Computed values

## first intermediate in the aqueous cleavage of the Si-O bond of SiF3-OGe(OH)3 (a cluster model of SiGe's oxide) by water (helped by H3PO4), 3 further explicit waters, etchant at 1 mol/L, associative path; at this point: adduct
B3LYP-D4/C-PCM results
Si–O distance to the leaving group: 1.655 Å

## first transition state in the aqueous cleavage of the Si-O bond of Si(OSi(OH)3)2(OH)-OSi(OH)3 (a cluster model of SiO2) by HF2⁻, 3 further explicit waters, etchant at 1 mol/L, associative path; at this point: Si-F forms and H transfer
B3LYP-D4/C-PCM results
Si–O distance to the leaving group: 1.644 Å
magnitude of the imaginary wavenumber: 160 cm⁻¹
length of the partially formed Si-F bond: 2.153 Å
angle of the bond being formed to the leaving-group bond: 82 degrees